Within RPBE//rev-vdW-DF2, the formation of tmm* and O* from CH2C(CH2)CH2O* on the (10-15) surface of ruthenium (tmm: trimethylenemethane) (remark: not checked against measurements) is found to have a reaction energy relative to isolated adsorbed species, without coadsorbate interactions of -1.12 eV.

Within r2SCAN+rVV10//rev-vdW-DF2, CH2CCHCCH* dissociation to CHCCHCCH* + H* at the (110) surface of molybdenum (remark: not checked against measurements) is found to have a reaction energy relative to isolated adsorbed species, without coadsorbate interactions of -0.75 eV.

Within HSE06-D3(BJ)//r2SCAN+rVV10 with a ωB97M-V cluster correction, the reaction BH3(g) → BH2* + H* (dissociative adsorption) at two bonded surface atoms (bare Si and bare Si) on otherwise H-passivated Si(110) surface (1.25 nm² surface cell) (remark: not checked against measurements) is found to have a reaction energy with the separated reactants as the zero of energy, to the product of -2.12 eV.

Within HSE06-D3(BJ)//r2SCAN+rVV10, the reaction [C2H3O2]* + RuCp2 → C5H5* + [C2H3O2]Ru(C5H5) (RuCp2 = bis(cyclopentadienyl)ruthenium) at a full inhibitor layer of acetic acid (bound by AcOH + OH* → C2H3O2* + H2O; 3.4 per nm²) on a-SiO2 slab with 4.1 surface OH per nm² (1.45 nm² supercell) (remark: not checked against measurements; one patch of a glass that a learned potential made; the separated products may be too high; the slab has a lower form) is found to have a reaction energy between isolated reactants and isolated products of 2.71 eV.